Calculated properties

compound & case & method & remark & O 1s binding energy shift in the initial-state approximation, relative to the O mean in the pristine film [eV] & initial-state O 1s core-level shift (CLS) from the same atom's binding energy in the pristine structure [eV] \\
\hline
non-crystalline InGaZnO₄ & O atom (bonded to 2 Ga and 1 Zn; 3.45 Å from the defect) at interstitial H (charge -1; as a hydroxyl; nearest metals Ga at 2.3 Å, In at 2.4 Å, Ga at 2.4 Å, Ga at 2.6 Å and In at 3.0 Å) & r²SCAN & not checked against measurements; a learned potential made the glass; metals trap two of the electrons, and in HSE06 such forms are almost never as stable as charge +1; includes a lasting rearrangement of the glass; without the cell's charged background, about 0.2 eV higher per unit of positive charge; with the core hole its sign may differ & -0.09 & -0.18 \\